Simulation summary

At the r2SCAN+rVV10 level, a sheet of GeSc2Se4 (+0.75% biaxial strain in its plane) shows a calculated energy gap of 0.23 eV.